Computed values

Crystal	Space group	System	Theory	Result
ordered Ta0.25Nb0.75As0.5P0.5	Cm	+2.25% (001) biaxial strain	HSEsol	theoretical bandgap energy 0.0 eV
NbAuN2	R-3m	-	RPA@r2SCAN	ΔHf -0.3 eV per atom